Calculations on v_Pd (q = 0) (next to 8 Pd and 4 Ta) in TaPd6Bi [P4/mmm, No. 123] (supercell size: 32 atoms) with LDA yield an electronic density of states near the Fermi level (within about 0.4 eV) of 0.569 states/eV per atom.
With BEEF-vdW, we obtain for Zr substituting for U in U2PtC2 [I4/mmm] (1 in 10) an electronic density of states near the Fermi level (within about 0.4 eV) of 1.456 states/eV per atom, a spin polarisation near the Fermi level of 64.97 %, a total spin magnetic moment of the cell of 12.96 Bohr magnetons and a maximum site-projected spin moment of 1.450 Bohr magnetons.
With HSE, we obtain for Hf_Nb in Zr4NbAu3 [P4/mmm, No. 123] (on 1 of 4 sublattice sites) an electronic density of states near the Fermi level (within about 0.4 eV) of 0.780 states/eV per atom.
With SCAN+rVV10, we obtain for Nb_W in WAl5 [P6322, No. 182] (on 1 of 6 sublattice sites) an electronic density of states near the Fermi level (within about 0.4 eV) of 0.182 states/eV per atom.
With GGA-PBEsol, we obtain for indium bismuthide (InBi) [P4/nmm, No. 129] (remark: doubtful: it relaxed to a cell whose proportions differ from the given one's by over 8%) an electronic density of states near the Fermi level (within about 0.4 eV) of 0.312 states/eV per atom.
Calculations on a neutral Ti vacancy (site 2 of 2) in Ti3CrN4 [R-3m] (32-atom cell) with r²SCAN yield an electronic density of states near the Fermi level (within about 0.4 eV) of 0.298 states/eV per atom, a spin polarisation near the Fermi level of -9.74 %, a total spin magnetic moment of the cell of 10.29 Bohr magnetons and a maximum site-projected spin moment of 2.433 Bohr magnetons.
With r²SCAN, we obtain for Ta_Ti (q = 0) in Ba2TiTaO6 [Fm-3m, No. 225] (supercell size: 40 atoms) (remark: doubtful) an electronic density of states near the Fermi level (within about 0.4 eV) of 0.238 states/eV per atom.
Calculations on Pd9CuBi2 [P4/mmm, No. 123] with r²SCAN yield an electronic density of states near the Fermi level (within about 0.4 eV) of 0.631 states/eV per atom.